First-principles data

Q: What does r2SCAN meta-GGA give for SnGa6In8 [R-3]?
A: The nearest-neighbour Ga–Ga distance is 2.80 Å, the shortest In–Ga distance is 2.87 Å, the shortest In–Sn distance is 3.09 Å and the nearest-neighbour In–In distance is 3.12 Å.

Q: What does r2SCAN meta-GGA give for RhTa3Zr2 [P6_3/mmc]?
A: The ΔH_f is -0.3 eV atom⁻¹.